Calculated properties

With HSE06 on r2SCAN geometries, we obtain for a Ga atom (bonded to 4 O; 3.26 Å from the defect) at an O vacancy holding one H (charge -1; as H on metal; the missing O was bonded to 1 In and 2 Ga; nearest metals In at 1.8 Å, Ga at 2.0 Å, Ga at 2.2 Å, Ga at 3.3 Å and Ga at 3.5 Å) in indium gallium oxide (amorphous, 1 In per 5 Ga) (remark: such values missed their lab check; a learned potential made the glass; metals trap two of the electrons, and in HSE06 such forms are almost never as stable as charge +1) a NQCC C_Q for Ga-71 of -20.6 MHz.

Calculations on Au on In's site in zinc-blende InAs (F-43m) (neutral, 2 unpaired electrons) with HSE06 (remark: from a small supercell, whose images affect the defect strongly) yield a shortest Au–As interatomic distance of 2.54 Å, a radial force constant of the shortest Au–As pair of 4.0 eV/Å², an Au–As distance (2nd to 4th nearest As atoms) of 2.55 Å and a k_stretch(Au–As) for the 2nd–4th closest As atoms to Au of 3.3 eV/Å².

With HISS, we obtain for a pair made of the F interstitial and C on the Si site (Fᵢ–C_Si) in 4H-SiC (h configuration on the Si sublattice, M(q = 0) = 1 μ_B, M(q = -1) = 0 μ_B, with the q = -1 state metastable) (remark: one charge is never the lowest (negative U); the pair isn't bound at some charges; such values missed their lab check) an E(q = 0, R_eq of q = -1) − E(q = 0, R_eq of q = 0) of 1.03 eV, a mean number of phonons emitted (Huang–Rhys factor) on relaxing in charge state 0 from the charge -1 geometry of 24, an energy of the effective phonon mode at charge 0, 1D configuration coordinate for the 0/-1 transition of 41 meV, an E(q = -1, R_eq of q = 0) − E(q = -1, R_eq of q = -1) of 0.59 eV, a mean number of phonons emitted (Huang–Rhys factor) on relaxing in charge state -1 from the charge 0 geometry of 14 and an energy of the effective phonon mode at charge -1, 1D configuration coordinate for the 0/-1 transition of 37 meV.

With r2SCAN, we obtain for the recoil ejection of H from the surface of β-Si₃N₄(0001) functionalized with 6.0 F/nm² and 6.0 NH/nm² (kick 25° from the outward normal at a random open azimuth to the H atom, which has 1 H-N bond to the surface and lies 0.45 Å below the highest atom, 1.50 nm² cell at 0 K) (remark: not checked against measurements) a vertical dissociation energy for removing a neutral hydrogen atom at fixed geometry of 5.02 eV.

Calculations on a bilayer of BiTeCl (Te-Bi-Cl from the bottom) on BiTeCl (Cl-Bi-Te from the bottom) sliding from AcB CaB to AcB AbC stacking (site order: bottom to top, uppercase = anion) with r2SCAN+rVV10 (remark: not checked against measurements) yield a Frenkel-Kontorova shear soliton energy of 0.534 eV/nm, a tensile domain-wall energy per unit length in the FK model of 0.873 eV/nm and a width of a tensile stacking boundary according to the Frenkel-Kontorova model of 4.77 nm.

Calculations on a slab model of the orthorhombic Pca21 ZrO₂ (001) surface (free-standing, 6 cation layers) (polar direction c, 1×2 lateral cell, positive face capped with 2 OH⁻ and negative face with 2 H⁺, 1 Zn atoms on the Zr sublattice and 1 vacant O site per 53 Å² cell, dopants confined to the outermost cation layer of the positive-polarity face) with LDA on r2SCAN+rVV10 geometries (remark: not checked against measurements; the doped film is only metastable) yield an energy of solution with wurtzite ZnO as reactant and monoclinic ZrO₂ as product of 0.575 eV per Zn.

With r2SCAN, we obtain for a Ga atom (bonded to 5 O; 3.93 Å from the defect) at an O vacancy holding two H (charge 0; as two H on metals; the missing O was bonded to 2 In and 1 Ga; nearest metals Ga at 1.7 Å, In at 2.2 Å, In at 2.2 Å, In at 3.6 Å and Ga at 3.7 Å) in indium gallium oxide (amorphous, 1 In per 1 Ga) (remark: such values missed their lab check; a learned potential made the glass) a NQCC C_Q for Ga-71 of 20.1 MHz and a η_Q of 0.76.

With r2SCAN, we obtain for a Ga atom (bonded to 4 O; 2.60 Å from the defect) at interstitial H (charge -1; as a hydroxyl; nearest metals Ga at 2.6 Å, Ga at 2.6 Å, In at 2.6 Å, Ga at 2.6 Å and In at 2.7 Å) in amorphous 3:2:1 indium-gallium-zinc oxide (remark: not checked against measurements; a learned potential made the glass; it may ionize in a larger cell; metals trap two of the electrons, and in HSE06 such forms are almost never as stable as charge +1; without the cell's charged background, about 0.2 eV higher per unit of positive charge; with the core hole its sign may differ) an initial-state ΔBE(Ga 1s) vs. the Ga mean in the defect-free film of -0.09 eV and an initial-state Ga 1s core-level shift (CLS) from the same atom's binding energy in the pristine structure of -0.14 eV.

Calculations on B on Si's site next to Hf on Si's site in α-quartz SiO2 (P3221) (charge 0, spin 1/2, about C1 symmetry, nucleus: O with 1 B at 1.49 Å and 1 Si at 1.65 Å, 2.09 Å from the atom with the most spin) with HSE06 yield a p contribution to the site's PAW-sphere spin magnetisation of 0.350 electrons.

Calculations on O interstitial defect in amorphous InGaZnO₄ (relative to (1/2)O₂ with E_F at the CB minimum, site whose relaxed q = 0 state is a peroxy group, bonds in Å: first O to Ga 1.88 and Zn 2.07, second O to Zn 2.00 and 2.22) with HSE06 (relaxed in HSE06) (remark: a learned potential made the glass; not checked against measurements, and a related check on crystals missed; one site in one model; includes a lasting rearrangement of the glass; a lower form of another sort isn't counted) yield an E_f (q = -1) of 0.26 eV.

With harmonic transition-state theory on RPBE//rev-vdW-DF2, we obtain for the elementary step Co(CH₂CHCH₂)(CO)₃* → Co(CH₂CHCH₂)(CO)₂* + CO* on CoSi(100) (Co/Si termination) precovered with 2.6 N(CH₃)₂ per nm² (cell cross-section 1.56 nm^2) (remark: an adsorbed state may be short-lived; may be too fast, as any rise to the separated fragments isn't counted; the reactant is unbound in this method, so this means little) a log₁₀ of the forward rate constant k_f (s⁻¹) at 200 °C of 12.2, a log₁₀ of the forward rate constant k_f (s⁻¹) at 300 °C of 12.4 and a log₁₀ of the forward rate constant k_f (s⁻¹) at 400 °C of 12.5.

Calculations on an O atom (in OH; bonded to H, and to C of the surface) of reacted atomic O (turned into OH (with H from the slab, on C)) on diamond(111) with a full monolayer of H, one on each top C (1.14 nm⁻² coverage) with HSE06 ΔSCF on r2SCAN+rVV10 geometries (remark: not checked against measurements; other products may be lower) yield an O 1s binding energy shift relative to O bonded to 2 H in gas-phase H₂O of -3.50 eV.